Computed values

a single Ag adatom on Au(100) by r2SCAN+rVV10 (remark: this method missed its lab check on barriers) -> hopping barrier along the easiest diffusion direction 0.607 eV, surface exchange barrier 0.424 eV
Zn/1T-ZrS₂ monolayer (single adatom) by HSE06//r2SCAN+rVV10 (remark: the same calculation in r2SCAN+rVV10 missed its lab check on barriers; the program warned about an electronic state; may depend on the cell and k-mesh) -> hopping barrier along the easiest diffusion direction 0.100 eV
single W adatom on the Cu(100) surface whose outermost layer is one-quarter Ti by GGA-PBEsol (remark: not checked against measurements; the adatom is metastable, as it's lower once it enters or rearranges the surface; it may sink or react before it hops; the added element's arrangement is assumed) -> hopping barrier along the easiest diffusion direction 0.503 eV
a single Sb adatom on bare tetragonal W2N(001), of the β-Mo2N type by r2SCAN+rVV10 (remark: this method missed its lab check on barriers; the slab's magnetism may be an artefact; the surface is metastable, as it has a lower form) -> hopping barrier along the easiest diffusion direction 1.834 eV